DFT results

1. bare Mo(110) versus β-Si3N4(0001) with 6.0 OH and 6.0 NH per nm², initial uptake of MoCl5 after the inhibitor ethanol (100 Pa; a full layer wherever it stays), precursor at 10 Pa: transition-state theory on r2SCAN+rVV10 (no better than guessing on published processes) (remark: this method missed its lab check on sticking probabilities; first steps on ideal surfaces, not a film's selectivity; the limits are for a further step that takes 1 s or no time; the slab has a lower form; this approach missed its lab check on selectivity; uptake on Mo(110) is rough; uptake on hydroxylated Si3N4 may be too high) log₁₀ of uptake rate on Mo(110) over hydroxylated Si3N4 (lower limit, 250 °C) 0.0, upper-bound log₁₀ uptake-rate ratio, Mo(110)/hydroxylated Si3N4, at 250 °C 4.8